DFT results

Within r2SCAN, AuSnP2 in C2/m is found to have a bulk modulus K of 72 GPa.

Within r2SCAN, Ca2AgSbS4 in Fmm2, no. 42 is found to have an electron effective mass along a of 0.32 m_0, an electron effective mass along c of 0.35 m_0 and a m_e*[010] of 5.0 m_0.

NbSb in P2_13, no. 198 was studied in r2SCAN, where its interband part of Im ε(ω) at a photon energy of 3 eV equals 14 and its interband part of Im ε(ω) at a photon energy of 5 eV equals 15.

Within r2SCAN+rVV10, Y3InTe6 in Cmc2_1, no. 36 is found to have a 5p orbital population per Te atom (occupied states) of 4.5 and a mean energy of the filled tellurium 5p states measured from the valence band edge of -2.23 eV.

Within r2SCAN, Na3FeSn3S8 in R-3m, no. 166 is found to have a magnitude of the Fe spin magnetic moment with spin-orbit coupling of 3.58 μB.

Within r2SCAN, In2HfTeO8 in Cmmm, no. 65 is found to have an energy spacing of the two uppermost valence bands of 0.06 eV.

Within r2SCAN, ScGe in I4_1/amd, no. 141 is found to have an unscreened free-electron (Drude) plasma energy of 2.90 eV, a minimum unscreened plasma energy over polarizations of 2.17 eV, a lowest bulk plasmon energy of 16.31 eV, a total solar absorptance of an opaque surface of 51 %, a T_vis of a 10 nm film of 26 % and a hyperbolic window width of 0.00 eV.

Within r2SCAN, Y5Ga2Sn in I4/mcm, no. 140 is found to have a shortest Ga–Ga bond length of 2.89 Å, a d_NN(Y–Ga) of 3.03 Å and a d_NN(Y–Sn) of 3.30 Å.

Within r2SCAN+rVV10, Cs3Sc2Cl9 in R-3c is found to have an in-plane (ab) electron effective mass of 40 m_0 and an electron effective mass along c of 4.5 m_0.

La3IrTe2 in Fddd, no. 70 was studied in r2SCAN+rVV10, where its average partial charge on lanthanum by Bader partitioning equals 1.53 e, its average partial charge on iridium by Bader partitioning equals -2.01 e and its average partial charge on tellurium by Bader partitioning equals -1.28 e.

cubic double perovskite La2CoFeO6 was studied in r2SCAN+U, where its volume equals 11.4 A^3/atom.

Within r2SCAN with spin–orbit coupling, Rb3LiSe2 in Ibam, no. 72 is found to have a spin-splitting energy ΔE (VB) of 0.00 meV, a valence-band spin-splitting constant of 0.00 eV Å, a magnitude of the conduction-band spin splitting of 0.00 meV and a SOC-induced spin-splitting parameter α (conduction band) of 0.00 eV Å.